First-principles data

When Ag3At2Cl (space group Imm2, no. 44) is calculated with r²SCAN+rVV10, the E_form is -0.27 eV per atom.

When C12H8INO2 (space group Fdd2, no. 43) is calculated with r²SCAN+rVV10, the E_form is 0.00 eV per atom.

We ran r2SCAN meta-GGA on CsRb3P2O7 (space group C2/m, no. 12) and found that its E_form is -2.40 eV per atom.

We ran r²SCAN+U on Na4Cu3FeO8 (space group R-3m) and found that its E_form is -1.27 eV per atom.

We ran r²SCAN+U on CuCr2PuO8 (space group Cmmm, no. 65) and found that its E_form is -1.96 eV per atom.

We ran r2SCAN meta-GGA on VNi6Pd (space group P4/mmm, no. 123) and found that its E_form is -0.06 eV per atom.

We ran r²SCAN+U on KNa2Ni2O4 (space group P2_1/c, no. 14) and found that its E_form is -1.33 eV per atom.

We ran r²SCAN+rVV10 on C11H12Cl2 (space group P-1, no. 2) and found that its E_form is -0.07 eV per atom.

When YIr6Ge3Si (space group P-6m2, no. 187) is calculated with r2SCAN meta-GGA, the E_form is -0.66 eV per atom.

When Y3InC (space group Pm-3m) is calculated with r2SCAN meta-GGA, the E_form is -0.69 eV per atom.

When Ni3Sn4 (space group C2/m) is calculated with r2SCAN meta-GGA, the E_form is -0.17 eV per atom. Experiment gives it a formation enthalpy of -168 kJ/mol (298 K).

When MnAu12Al6 (space group R-3) is calculated with r2SCAN meta-GGA, the E_form is -0.30 eV per atom.

We ran r2SCAN meta-GGA on CoRh9Ir2 (space group P4/mmm, no. 123) and found that its E_form is 0.00 eV per atom.

We ran r²SCAN+U on MgNiGeO4 (space group Imma) and found that its E_form is -2.08 eV per atom.

When Eu3SbBr3 (space group Pm-3m) is calculated with r²SCAN+rVV10, the E_form is -1.94 eV per atom.

When Cd3F4 (space group Cmmm) is calculated with r2SCAN meta-GGA, the E_form is -2.09 eV per atom.

When AgAl4 (space group Immm, no. 71) is calculated with r2SCAN meta-GGA, the E_form is 0.03 eV per atom.

When MgPd6Pt2 (space group P4_2/mnm, no. 136) is calculated with r2SCAN meta-GGA, the E_form is -0.26 eV per atom.

When Na2PuO4 (space group Pbam, no. 55) is calculated with r²SCAN+U, the E_form is -2.44 eV per atom.

When PdCu3Au (space group C2/c, no. 15) is calculated with r2SCAN meta-GGA, the E_form is -0.10 eV per atom.

When Ba2AgIn3 (space group Cm, no. 8) is calculated with r2SCAN meta-GGA, the E_form is -0.53 eV per atom.

When Cs2Np2(PO4)F7 (space group P2_1/c, no. 14) is calculated with r2SCAN meta-GGA, the E_form is -3.44 eV per atom.

When Li2CeMgSe4 (space group P2/m, no. 10) is calculated with r2SCAN meta-GGA, the E_form is -1.59 eV per atom.

When Ti6BiN (space group R-3m, no. 166) is calculated with r2SCAN meta-GGA, the E_form is -0.57 eV per atom.

We ran r2SCAN meta-GGA on La3MgCo (space group Pm-3m, no. 221) and found that its E_form is -0.03 eV per atom.

When MnGaMoO6 (space group P4_2nm, no. 102) is calculated with r²SCAN+U, the E_form is -1.98 eV per atom.

When Ir2CrSi (space group I4/mmm, no. 139) is calculated with r2SCAN meta-GGA, the E_form is -0.49 eV per atom.

We ran r²SCAN+rVV10 on Rb2PoCl4 (space group I4/mmm, no. 139) and found that its E_form is -1.66 eV per atom.

We ran r2SCAN meta-GGA on Mg3AuIn (space group Pm-3m, no. 221) and found that its E_form is -0.32 eV per atom.

When TiMoFe4 (space group F-43m, no. 216) is calculated with r2SCAN meta-GGA, the E_form is 0.01 eV per atom.

We ran r2SCAN meta-GGA on Ag3Zn6Al (space group P2_1/m, no. 11) and found that its E_form is -0.03 eV per atom.

When K2Mn3I8 (space group C2/m, no. 12) is calculated with r²SCAN+U+rVV10, the E_form is -1.07 eV per atom.